DFT results

According to harmonic transition-state theory on RPBE//rev-vdW-DF2, the reaction Ir(C2H4)2(acac)* → Ir(CH3C(O)CC(CH3)O)(C2H4)2* + H* on Ir(111) precovered with 5.6 CO per nm² (1.61 nm² cell, acac: acetylacetonate) (remark: the barrier may be too high, as the path starts above the reactants' lowest state; may be too fast, as any rise to the separated fragments isn't counted) has a base-10 logarithm of the reaction probability per incident gas molecule at 300 °C, if not blocked by the layer of -37.4.
According to harmonic transition-state theory on rev-vdW-DF2, CH3CH2OH(ads) → CH3CH2O(ads) + H(ads) on Mo(110) at an I precoverage of 5.3 nm⁻² (1.12 nm² cell) (remark: this method missed its lab check on clean surfaces' barriers; the layer rearranges into a higher form than its reference, and a lower one may exist; any barrier to entering the layer is left out) has a base-10 logarithm of the reaction probability per incident gas molecule at 300 °C, if not blocked by the layer of -0.4.
According to harmonic transition-state theory on r2SCAN+rVV10//rev-vdW-DF2, the step HCOOH* → HCOO* + H* on hfac-precovered Ru(0001) (1.3 hfac/nm²) (1.59 nm² cell, hfac: hexafluoroacetylacetonate) (remark: the same calculation in rev-vdW-DF2 missed its lab check on clean surfaces' barriers; any barrier to entering the layer is left out) has a base-10 logarithm of the reaction probability per incident gas molecule at 300 °C, if not blocked by the layer of 0.0.